compound & case & method & remark & net number of Co atoms deposited per unit area per cycle at 100 °C [atoms/nm²] & net number of Si atoms deposited per unit area per cycle at 100 °C [atoms/nm²] \\
\hline
Co(CH$_{2}$CHCH$_{2}$)(CO)$_{3}$/SiH$_{3}$N(CH$_{3}$)$_{2}$ thermal ALD of CoSi$_{2}$ (Co(CH$_{2}$CHCH$_{2}$)(CO)$_{3}$ dosed first) on Co/Si-terminated CoSi$_{2}$(110) & doses: 10 Pa for 2 s then 100 Pa for 10 s, with 5 s purges & a mean-field microkinetic model on RPBE//rev-vdW-DF2 (worse than guessing on published processes) & this model missed its lab check; the model has no sink for the precursor's carbon, so any that stays limits growth; no growth of CoSi2, with solid Si3N4 favoured; that may be false, as this functional puts deposition too far uphill; not yet steady & 0.045 & 0.091 \\